Hg2Zn5S5Te2 in R3m / HSE / formation energy per atom -0.61 eV per atom